{"formula": "free-standing Hf₀.₅Zr₀.₅O₂ slab (parent phase: polar orthorhombic Pca21, orientation: (010), cation layers: 6)", "case": "polar axis c, Hf and Zr in alternate planes, at -3% biaxial strain, bare", "xc": "one-shot HSE06 on r²SCAN+rVV10 orbitals and geometries", "remark": "not checked against measurements", "E_surf (mean of both faces, relative to the equally strained crystal) [J m⁻²]": 1.82, "energy relative to the unstrained bulk monoclinic (P21/c) phase [meV per cation]": 621.5, "energy of the equally strained parent crystal relative to the unstrained bulk monoclinic (P21/c) phase [meV per cation]": 148.8}
{"formula": "free-standing ZrO₂ slab (parent phase: tetragonal P42/nmc, orientation: (110), cation layers: 6)", "case": "indexed on a 3.6 × 3.6 × 5.2 Å cell, 2×1 cell, bare, held to its symmetry", "xc": "one-shot HSE06 on r²SCAN+rVV10 orbitals and geometries", "remark": "not checked against measurements; keeps its phase only while its symmetry is held", "E_surf (mean of both faces) [J m⁻²]": 1.62, "ΔE_tot w.r.t. the bulk P21/c phase [meV per cation]": 542.7}
{"formula": "free-standing HfO₂ slab (parent phase: polar orthorhombic Pca21, orientation: (111), cation layers: 5)", "case": "polar axis c, at -3% biaxial strain, with 1 × (OH⁻ added on the positive face and H⁺ added on the negative face) per 42 Å² cell", "xc": "one-shot HSE06 on r²SCAN+rVV10 orbitals and geometries", "remark": "not checked against measurements", "E_surf (mean of both faces, relative to the equally strained crystal and free H2O at 0 K) [J m⁻²]": 0.77, "energy relative to the bulk monoclinic (P21/c) phase without strain and free H2O at 0 K [meV per cation]": 366.4, "energy of the equally strained parent crystal relative to the unstrained bulk monoclinic (P21/c) phase [meV per cation]": 164.1}